{"formula": "4H-silicon carbide", "case": "defect pair of a B substitutional on Si and a Sc substitutional on Si (B_Si–Sc_Si), 4H polytype, charge -1, spin 1/2, on the hexagonal site of Si and the quasi-cubic site of Si, about Cs symmetry, nucleus: C with 1 B at 1.82 Å, 3 Si at 1.92 to 1.93 Å and 1 Sc at 2.81 Å, 2.97 Å from the atom with the most spin", "xc": "PBEsol on HSE06 geometries", "carbon-13 contact hyperfine coupling [MHz]": 20.2, "¹³C anisotropic hyperfine parameter b (A∥ = a + 2b) [MHz]": 6.02, "local spin population from Voronoi analysis [electrons]": 0.059}
{"formula": "W_i in amorphous Ta₃₉Al₁₄N₄₇", "case": "atom relaxed after insertion at the largest voids, unweighted mean over sites", "xc": "RPBE on r²SCAN geometries", "remark": "the same calculation in r2SCAN missed its lab check; a learned potential made the glass; single hops understate the barrier to diffusion", "activation energy of the lowest-barrier elementary jump [eV]": 1.27, "solution energy at the saddle point of the lowest-barrier hop, relative to bulk W [eV]": 3.60}
{"formula": "gas-phase dissociative ionization e⁻ + LaPhCl2 → LaPhCl⁺ + Cl + 2 e⁻", "xc": "ωB97M-V//ωB97X-D3(BJ)", "remark": "not checked against measurements", "reaction threshold energy from thermochemistry at 0 K [eV]": 10.63}
{"formula": "O₃* on cod-precovered Ru(0001) (1.3 cod/nm²)", "case": "1.59 nm² cell, cod: 1,5-cyclooctadiene", "xc": "r²SCAN+rVV10//rev-vdW-DF2", "remark": "the same calculation in rev-vdW-DF2 missed its lab check on clean surfaces; includes a transfer of charge that depends on the cell, and is probably overstated; an adsorbed state may be short-lived; only a state on top of the layer, and a chemisorbed one may have been missed; it may split as it lands", "ΔE_ads (negative for stable adsorption) [eV]": -1.09}
{"formula": "Hf₂Si₂O₅N₂ with an amorphous structure", "case": "reaction Hf-O + H2 → Hf-H + H-O of one molecule with one Hf-O bond, breaking one 2.21 Å bond, chosen for its low saddle-point energy, between an attacked Hf with 6 O ligands and a leaving O linking 3 Hf at 99° and 137° to the bond", "xc": "r²SCAN+rVV10", "remark": "a learned potential made the glass", "ZPE(pre-reaction complex) − ZPE(free molecule) − ZPE(empty glass) [eV]": 0.11}
{"formula": "a single Rh adatom on monolayer 1T-PtSe2", "xc": "r²SCAN+rVV10", "nearest-neighbour distance to Se at the preferred adsorption site [Å]": 2.29, "Δz from the clean surface's topmost atom, at the most stable binding site [Å]": 1.06, "atoms-in-molecules (AIM) charge at the lowest-energy site [e]": 0.16, "adatom spin moment magnitude (Hirshfeld) at the preferred adsorption site [μB]": 0.54}
{"formula": "Si₂N₂O with an amorphous structure", "case": "reaction Si-O + CH3OH → Si-OCH3 + H-O of one molecule with one Si-O bond, typical-bond average, N = 3", "xc": "r²SCAN on r²SCAN+rVV10 geometries", "remark": "barely checked against measurements; a learned potential made the glass; probably about 0.2 eV too low, to judge by coupled cluster on molecules; at some sites the attacked bond doesn't fully break; at some sites a higher saddle may lie on the way", "E(TS) − E(free molecule) − E(empty glass) [eV]": 3.91}
{"formula": "hydroxylated α-quartz SiO₂(101̄0) with 7.6 vicinal silanols nm⁻²", "case": "etch step (*O)2Si(OH)2 + H2O(g) → (*O)Si(OH)3 + *OH (H2O breaking the Si-O back bond, with a neighbouring group of the surface as the proton's relay; once the site has reacted with 1 H2O), in-plane cell area of 1.31 nm²", "xc": "r²SCAN+rVV10", "remark": "not checked against measurements", "initial-state adsorption energy Ead (negative for binding) [eV]": -0.68, "ΔE_rxn from isolated reactants to product [eV]": -0.02, "reaction energy ΔE at the best site identified (product minus isolated reactants) [eV]": -0.37}
{"formula": "the intermediate in the aqueous cleavage of the Si-C bond of SiF3-CH2F (a cluster model of a low-k film, as made or after a plasma) by OH⁻", "case": "3 further explicit waters, etchant at 1 mol/L, associative path; at this point: adduct", "xc": "ωB97M-V/SMD//B3LYP-D4", "Si-C WBO (bond to leaving group)": 0.72, "IAO charge on the central Si atom [e]": 1.91, "intrinsic atomic orbital (IAO) charge of the departing carbon [e]": -0.40, "Wiberg bond index (WBI) for the new Si-O bond": 0.69}
{"formula": "amorphous multicomponent oxide with In, Ga and Zn cations in a mole ratio of 1:1:4", "case": "O atom (bonded to 1 In and 3 Zn; 3.95 Å from the defect) at interstitial H (charge +1; as a hydroxyl; nearest metals Zn at 2.3 Å, Ga at 2.6 Å, Ga at 2.7 Å, In at 2.9 Å and Zn at 2.9 Å)", "xc": "HSE06 on r²SCAN geometries", "remark": "such values missed their lab check; a learned potential made the glass", "C_Q (e²qQ/h) of ¹⁷O [MHz]": 2.79}
{"formula": "glassy In₂O₃", "case": "O atom (bonded to 4 In; 3.42 Å from the defect) at interstitial H (charge +1; as a hydroxyl; nearest metals In at 2.4 Å, In at 2.7 Å, In at 2.8 Å, In at 2.9 Å and In at 3.7 Å)", "xc": "r2SCAN meta-GGA", "remark": "such values missed their lab check; a learned potential made the glass; the sign means little, as η is near 1", "C_Q (e²qQ/h) of ¹⁷O [MHz]": 3.12, "electric field gradient asymmetry parameter": 0.91}
{"formula": "w-aluminum nitride", "case": "defect pair of a Ge substitutional on Al and a N-site vacancy (Ge_Al–V_N), net spin moment: 0 μB for charge 0, 1 μB for charge -1, metastable defect configuration for charge 0", "xc": "HISS", "remark": "one charge is never the lowest (negative U)", "ΔQ in the one-dimensional configuration coordinate diagram (0/-1) [amu^½ Å]": 1.55, "ΔR_max between charge states 0 and -1 [Å]": 0.17}
{"formula": "first-order saddle point for H diffusion into the ferromagnetic Co(0001) surface", "case": "H loading 10.5 atoms/nm² (5 per cell), one atom—the most weakly bound—between its preferred sites ≤ 2.15 Å and 2.15–4.3 Å deep, rest of the layer on the surface", "xc": "rev-vdW-DF2", "wavenumber ν̃ of the lower of two localised H modes across the path in a static lattice [1/cm]": 1476, "frequency ν of the stiffer of the two H vibrations perpendicular to the diffusion path, host held fixed [1/cm]": 1674}
{"formula": "the reaction SiHCl3* → SiHCl2* + Cl* on Ru/Si-terminated CsCl-type RuSi(110) precovered with 2.1 tmm per nm²", "case": "0.97 nm² cell, tmm: trimethylenemethane", "xc": "harmonic transition-state theory on optB88-vdW//rev-vdW-DF2", "remark": "the same calculation in rev-vdW-DF2 missed its lab check on clean surfaces' barriers", "log10 of the reverse rate constant in s⁻¹ at 300 °C, per site at unit coverages": -4.0, "log10(sr) at 300 °C, with sr the reactive sticking coefficient without blocking by the layer": -5.1}
{"formula": "a free-standing (111) film of 4 cation layers cut from brookite (Pbca) TiO2", "case": "indexed on a 9.2 × 5.4 × 5.1 Å cell, with 4 HF taken up on each face per 74 Å² cell", "xc": "r²SCAN+rVV10", "remark": "not checked against measurements; sensitive to the arrangement of H; the k-mesh can miss a band edge", "EA (bulk band edge, mean of both faces) [eV]": 5.37}
{"formula": "β-Si3N4(0001) with 6.0 NH2 and 6.0 NH per nm²", "case": "band of the symmetric N-H stretch of weakly hydrogen-bonded NH2 bonded to Hf and Si (one mode per cell) at the reacting site after the step N-H* + Hf(NMe2)4 → N-Hf(NMe2)3* + HNMe2, 1.5 nm² cell", "xc": "r²SCAN+rVV10", "remark": "such values missed their lab check in r2SCAN+rVV10; the product may have lower forms", "harmonic frequency [1/cm]": 3444, "ν̃_harm with H replaced by ²H [1/cm]": 2492}
{"formula": "monoclinic zirconia", "sg": "P2₁/c", "case": "W substitutional on Zr (W_Zr), charge +1, spin 1/2, about C1 symmetry, nucleus: Zr with 7 O at 2.04 to 2.27 Å, 3.33 Å from the atom with the most spin", "xc": "r²SCAN on HSE06 geometries", "remark": "hardly checked against measurements for such a metal; the isotropic part is numerically unsure by about 3 MHz; the isotropic part lacks core polarization; in a test radical the isotropic part was over 25% off the all-electron value", "isotropic component of the ⁹¹Zr hyperfine tensor [MHz]": -4.60}
{"formula": "α-AlF3(01-12) at its sixfold site", "case": "reaction AlH* + F* + SiH4(g) → AlH2* + SiH3F(g) at a top Al atom (originally bonded to 6 F), 1.92 nm² cell", "xc": "rev-vdW-DF2//r²SCAN+rVV10", "remark": "not checked against measurements", "reaction energy of the ligand uptake step [eV]": 1.03}
{"formula": "Ni segregant at the N-terminated Mo(110)/TiN(111) coincidence interface", "case": "area per solute 0.98 nm², supercell with 14:13 surface cells, rotation angle 0.8°, in-plane strains in TiN of 0.2% and -2.7%", "xc": "RPBE", "remark": "the same calculation in r2SCAN missed its lab check; an idealized interface, with no sites tried inside the TiN; the fracture surfaces are metastable", "change in ideal work of separation per segregant atom, Rice-Wang thermodynamic model, segregant on the Mo fracture surface (negative if embrittling) [eV]": -0.57}
{"formula": "amorphous Ta₂O₅ bearing 4.7 OH groups per square nanometer", "case": "surface O atom (bonded to 2 Ta, and to Ti of the adsorbate; 1.8 Å below the adsorbate-free surface's top heavy atom) beside the adsorbed product of the step O-Ti(OiPr)3* + H2O → O-Ti(OH)(OiPr)2* + iPrOH (earlier: Ti(OiPr)4 binds at O-H and loses OiPr as iPrOH), θ = 0.79 nm⁻²", "xc": "PBEsol ΔSCF on r²SCAN+rVV10 geometries", "remark": "its lab check passed, but had no case like this; one small patch, and a learned potential made the glass; the surface is metastable, as it has a lower form; the product may have lower forms", "O 1s binding energy (referenced to the vacuum level of the adsorbate-free surface, calibrated to one measured line) [eV]": 534.96, "binding energy offset of the oxygen 1s photoemission peak from the substrate's own peak [eV]": -0.38}
{"formula": "zircon-type hafnium silicate", "case": "interstitial Fe atom (Feᵢ), in the most stable geometry along its diffusion pathway", "xc": "r2SCAN meta-GGA", "remark": "the supercell may bias an open shell's anisotropy; not checked against measurements", "minimum principal component of the elastic dipole tensor, charge state +3, Fermi level at the valence band maximum (positive for expansion) [eV]": 13.1, "intermediate principal value of the force dipole tensor (elastic dipole, positive for dilation of the crystal) in the +3 charge state, EF at the valence band top [eV]": 13.6, "largest principal elastic dipole component, q = +3, Fermi level referenced to and set at the VBM (positive sign for lattice dilation) [eV]": 23.8}
{"formula": "cation-codoped polar orthorhombic ZrO₂ containing Sr (6.25% of cation sites) and Ta (12.5% of cation sites)", "case": "cell and ions relaxed to zero stress, single Zr₂₆Ta₄Sr₂O₆₄ SQS cell", "xc": "HSE06 hybrid DFT", "remark": "not checked against measurements", "arithmetic mean of the Voigt and Reuss bulk moduli [GPa]": 168, "shear modulus (Voigt–Reuss–Hill average) [GPa]": 89}
{"formula": "elementary step *N₂O → *N₂ + *O on Rh(111) in the presence of 1.9 adsorbed MeCp per nm²", "case": "A = 1.57 nm²", "xc": "harmonic transition-state theory on r²SCAN+rVV10//rev-vdW-DF2", "remark": "the same calculation in rev-vdW-DF2 missed its lab check on clean surfaces' barriers; the slab's lower magnetic state isn't used", "log₁₀ of the forward rate constant kf (s⁻¹) at 200 °C": 11.8, "log₁₀ of the forward rate constant kf (s⁻¹) at 300 °C": 12.1, "log₁₀ of the forward rate constant kf (s⁻¹) at 400 °C": 12.3, "log10 of the reverse rate constant in s⁻¹ at 300 °C, per site at unit coverages": -9.6, "log10(sr) at 300 °C, with sr the reactive sticking coefficient without blocking by the layer": 0.0}
{"formula": "bare IrO₂(110) surface", "case": "etch step *Ir + *OH + HCl(g) → *Ir-Cl + H2O(g) (HCl turning OH into H2O; once the site has reacted with 1 HCl), cell area 1.20 nm²", "xc": "RPBE//r²SCAN+rVV10", "remark": "not checked against measurements; other bonds change too", "lowest reaction energy found among the sites, separated reactants to separated products [eV]": -0.15}
{"formula": "InAlP₂", "sg": "P4̄m2", "case": "C substitutional on Al (C_Al)", "xc": "DD-RSH-CAM", "remark": "a charge may not be stable; this method missed its lab check on levels", "300 K emission peak width (FWHM) for capture of a VBM hole by the 0 charge state [eV]": 0.49}
{"formula": "amorphous Ga-Zn oxide (Ga:Zn = 2:1)", "case": "O atom (bonded to 2 Ga and 2 Zn at 1.86 to 2.14 Å), defect-free, quenched sample 5", "xc": "HSE06 on r²SCAN geometries", "remark": "such values missed their lab check; a learned potential made the glass", "C_Q (e²qQ/h) of ¹⁷O [MHz]": 1.90}
{"formula": "CaF2", "sg": "Fm-3m", "case": "interstitial Cr", "xc": "DD-RSH-CAM", "remark": "a lower state may be missing; this method missed its lab check on levels", "FWHM at room temperature of the luminescence from electron capture by a centre of charge +3 [eV]": 1.11}
{"formula": "unmodified WO₃(001) in the monoclinic phase", "case": "ordered monolayer of the phosphonic acid C11H23O3P (R-PO(OH)2 → RPO3H* + H*, R = undec-10-enyl, H* on a surface anion)", "xc": "optB88-vdW on rev-vdW-DF2 geometries", "remark": "this kind of calculation missed its lab check; at one density or more, protons moved, so the layer isn't quite the equation's product", "surface coverage giving the lowest energy per molecule, out of 1.84 and 3.69 [molecules/nm²]": 3.69}
{"formula": "amorphous Ga-Zn mixed oxide with a molar Ga-to-Zn ratio of 1:1", "case": "H atom (neighbours Ga at 1.54 Å (which has 3 O); nearest O at 2.66 and 2.69 Å; H at 2.20 Å) at an O vacancy holding two H (charge 0; as two H on metals; the missing O was bonded to 2 Ga and 1 Zn; nearest metals Ga at 1.8 Å, Ga at 2.1 Å, Zn at 2.1 Å, Ga at 3.5 Å and Zn at 3.7 Å)", "xc": "r2SCAN meta-GGA", "remark": "such values missed their lab check, which had only other elements; a learned potential made the glass", "²H QCC (C_Q) [MHz]": 0.078, "electric field gradient asymmetry parameter": 0.06}
{"formula": "reaction [La(C₄H₅O₆)(H₂O)₈]²⁺ ⇌ [La(C₄H₄O₆)(H₂O)₇]⁺ + H₂O + H⁺ in aqueous solution", "case": "ligand, in any protonation state: L-tartrate", "xc": "PBE0-D3(BJ)/SMD//B3LYP-D4 with 12 explicit outer waters", "remark": "the same calculation in ωB97M-V/SMD missed its lab check; the method's mean absolute error on like measurements is 2.2 log units", "ionisation constant pKa at 25 °C": 0.4}
{"formula": "SiH3Cl adsorbed on Si-terminated IrSi(011) (axes b < a < c) precovered with 8.9 Cl per nm²", "case": "1.57 nm² cell", "xc": "optB88-vdW//rev-vdW-DF2", "remark": "the same calculation in rev-vdW-DF2 missed its lab check on clean surfaces; an adsorbed state may be short-lived", "E_ads − E_ads(clean surface), positive if weaker [eV]": 0.09}
{"formula": "C (carbon)", "sg": "Fd3̄m", "case": "defect pair of a substitutional Be impurity and a substitutional N impurity (Be_C–N_C), charge -1, atom: N with 3 C at 1.51 Å and 1 Be at 1.65 Å, part of the defect", "xc": "r²SCAN ΔSCF", "remark": "such values missed their lab check; one k-point can split like atoms by about 0.3 eV", "N 1s BE shift referenced to the nitrogen-on-carbon defect with charge +1 [eV]": -3.39, "N 1s BE shift due to initial-state effects, relative to the N-on-C defect at q = +1 [eV]": -3.90, "final-state relaxation contribution to the N 1s BE shift (reference: N on the C sublattice at charge +1) [eV]": 0.51}